DFT results

We ran ωB97M-V/SMD//B3LYP-D4 with 12 explicit outer waters on aqueous C7H4NO4⁻ (singlet, protonated at ring N; ligand, in any protonation state: dipicolinate) and found that its average total IAO charge on the outer-sphere water molecules is -0.40 e.
We ran ωB97M-V/SMD//B3LYP-D4 with 12 explicit outer waters on C6H7N3O2²⁻ in aqueous solution (singlet; ligand, in any protonation state: L-histidinate) and found that its average total IAO charge on the outer-sphere water molecules is -0.75 e.
We ran ωB97M-V/SMD//B3LYP-D4 with 12 explicit outer waters on aqueous [AsO2(OH)]²⁻ (trigonal pyramidal, singlet) and found that its average total IAO charge on the outer-sphere water molecules is -0.81 e.
We ran ωB97M-V/SMD//B3LYP-D4 with 12 explicit outer waters on the neutral complex [Ru(OH)3(H2O)3] in water (octahedral, doublet) and found that its average total IAO charge on the outer-sphere water molecules is -0.06 e.
We ran ωB97M-V/SMD//B3LYP-D4 with 12 explicit outer waters on the aqueous [Ce(H2O)8]³⁺ ion (square antiprismatic, doublet) and found that its average total IAO charge on the outer-sphere water molecules is 0.74 e.
When the aqueous species C4H6O5 (singlet, protonated at alcohol O and carboxyl O ×2; ligand, in any protonation state: L-malate) is calculated with ωB97M-V/SMD//B3LYP-D4 with 12 explicit outer waters, the average total IAO charge on the outer-sphere water molecules is 0.08 e.
When C2H6O7P2²⁻ in aqueous solution (singlet, protonated at alcohol O and phosphoryl O ×2; ligand, in any protonation state: 1-hydroxyethane-1,1-diphosphonate) is calculated with ωB97M-V/SMD//B3LYP-D4 with 12 explicit outer waters, the average total IAO charge on the outer-sphere water molecules is -0.49 e.
When the aqueous [Au(H2O)2]⁺ ion (linear, singlet) is calculated with ωB97M-V/SMD//B3LYP-D4 with 12 explicit outer waters, the average total IAO charge on the outer-sphere water molecules is 0.40 e.
When the aqueous species H3PO4 (singlet, protonated at phosphoryl O ×3; ligand, in any protonation state: phosphate) is calculated with ωB97M-V/SMD//B3LYP-D4 with 12 explicit outer waters, the average total IAO charge on the outer-sphere water molecules is 0.22 e.
When the aqueous species HI (singlet) is calculated with ωB97M-V/SMD//B3LYP-D4 with 12 explicit outer waters (remark: a species often fell apart among outer waters), the average total IAO charge on the outer-sphere water molecules is 0.00 e.
We ran ωB97M-V/SMD//B3LYP-D4 with 12 explicit outer waters on the aqueous species Sb(OH)4⁻ (seesaw, singlet) and found that its average total IAO charge on the outer-sphere water molecules is -0.46 e.
When the aqueous species MoO(OH)4⁻ (square pyramidal, doublet) is calculated with ωB97M-V/SMD//B3LYP-D4 with 12 explicit outer waters, the average total IAO charge on the outer-sphere water molecules is -0.34 e.
We ran ωB97M-V/SMD//B3LYP-D4 with 12 explicit outer waters on the aqueous [Y(OH)2(H2O)5]⁺ ion (capped octahedral, singlet) and found that its average total IAO charge on the outer-sphere water molecules is 0.14 e.
When the neutral complex [RuO4] in water (tetrahedral, singlet) is calculated with ωB97M-V/SMD//B3LYP-D4 with 12 explicit outer waters, the average total IAO charge on the outer-sphere water molecules is 0.02 e.
We ran ωB97M-V/SMD//B3LYP-D4 with 12 explicit outer waters on aqueous C5H7NO4²⁻ (singlet; ligand, in any protonation state: L-glutamate) and found that its average total IAO charge on the outer-sphere water molecules is -0.72 e.
When the water-solvated anion C9H6NO⁻ (singlet; ligand, in any protonation state: 8-hydroxyquinolinate) is calculated with ωB97M-V/SMD//B3LYP-D4 with 12 explicit outer waters, the average total IAO charge on the outer-sphere water molecules is -0.39 e.
We ran ωB97M-V/SMD//B3LYP-D4 with 12 explicit outer waters on the aqueous [Sb(OH)2(H2O)2]⁺ ion (seesaw, singlet) and found that its average total IAO charge on the outer-sphere water molecules is 0.28 e.